{"formula": "InLa2SbTe6", "sg": "Cm, No. 8", "xc": "r2SCAN+D3(BJ)", "density [g/cm^3]": 5.755, "avg. NN distance r_NN [Å]": 2.991, "lattice parameter a [Å]": 21.47, "lattice parameter b [Å]": 4.410, "c-axis length [Å]": 7.867, "β (conventional cell) [degrees]": 97.48}
{"formula": "MgPb3Sn2Se6 (magnesium lead tin selenide)", "sg": "P3m1, No. 156", "case": "+1.8% shear strain between [11-20] and [1-100]", "xc": "N12", "computed bandgap [eV]": 0.00}
{"formula": "Zr-Ti-Au compound Zr2TiAu", "sg": "P4/mmm, No. 123", "xc": "r2SCAN", "compression modulus [GPa]": 120}
{"formula": "LiZrRuP (lithium zirconium ruthenium phosphide)", "sg": "F-43m, No. 216", "xc": "HSE06", "computed bandgap [eV]": 1.95}
{"formula": "Rb2GaF5", "sg": "P4/mmm", "xc": "AK13", "average electron effective mass [m_0]": 1.25}
{"formula": "Ti-Ir-Rh compound Ti3IrRh2", "sg": "P4/mmm, No. 123", "xc": "PBEsol", "remark": "without LO-TO splitting", "ω_max(Γ) [1/cm]": 283}
{"formula": "Hg3PbSe2Te2", "sg": "Cm, No. 8", "xc": "HSE06", "atomic volume [Å³ per atom]": 33.0}
{"formula": "alpha-Ta2C", "sg": "P-3m1, No. 164", "case": "+0.8% biaxial strain in the (11-20) plane", "xc": "HSE06", "remark": "doubtful", "average Fermi velocity [10⁵ m/s]": 4.468}
{"formula": "CsKZnSiTe4", "sg": "I222", "xc": "PET-OMat-S+D3(BJ) (machine-learned potential)", "compression modulus [GPa]": 22}
{"formula": "Ru-Pt compound RuPt", "sg": "P4/mmm, No. 123", "case": "on the lattice of FePt", "xc": "HSE06", "lowest zone-centre optic mode frequency (negative when imaginary) [1/cm]": 172.4}
{"formula": "GaIn3As3Sb", "sg": "Pmm2, No. 25", "xc": "PET-MAD-S 1.6 (machine-learned potential)", "atomic volume [Å³ per atom]": 28.4}
{"formula": "Al2CaSrSi2O8F2", "sg": "C2, No. 5", "case": "-1.5% biaxial strain in the (010) plane", "xc": "PBEsol", "E_strained − E_unstrained [meV atom⁻¹]": 4.123, "average in-plane stress (tensile positive) [GPa]": -4.064}
{"formula": "Sn2PbSi (tin lead silicide)", "sg": "P-6m2, No. 187", "xc": "PBEsol", "N(E) within ~0.2 eV of E_F [states/eV per atom]": 0.229, "polycrystalline shear modulus in the Voigt-Reuss-Hill approximation [GPa]": 17.82, "VRH Young's modulus [GPa]": 47.11, "C11 [GPa]": 66.11, "C12 [GPa]": 34.32, "C13 [GPa]": 27.92}
{"formula": "Mo2Ta2Se5Te3", "sg": "P3m1, No. 156", "xc": "revTPSS", "magnetic moment [μB per atom]": 0.00}
{"formula": "Co-Ni-Pt-Cu compound Co4Ni3Pt3Cu2", "sg": "I4/mmm, No. 139", "xc": "PBEsol", "magnetic moment [μB per atom]": 0.82}
{"formula": "RuAgZn2", "sg": "Fm-3m", "xc": "PBEsol", "remark": "without LO-TO splitting", "ω_max(Γ) [1/cm]": 206}